Simulation summary

* iridarsenite (IrAs2) (P21/c): r2SCAN+rVV10 energy of the cheapest swap of two unlike atoms 5.25 eV
* Y₅Ir₂In₄ (Pbam, orthorhombic): r2SCAN meta-GGA magnetic moment 0.00 μB/atom
* C54 TiGe₂(011) slab (Fddd, orthorhombic): r2SCAN meta-GGA work function 4.31 eV
* BaRh₃Sb₂(100) slab (C2/m, monoclinic): r2SCAN meta-GGA surface energy 0.84 J/m2
* GdTeI (Pmmn): r2SCAN+rVV10 shear modulus 13 GPa, Young's modulus 33 GPa
* PrCuSn2 (Cmcm): r2SCAN meta-GGA (remark: 4f moments left out) magnetic moment 0.00 μB/atom
* TaNiB (Cmcm, orthorhombic): r2SCAN+rVV10 calculated band gap 0.00 eV
* Fe3CrV4O16 (C2), neutral V vacancy, V-rich: r2SCAN+U formation energy 10.16 eV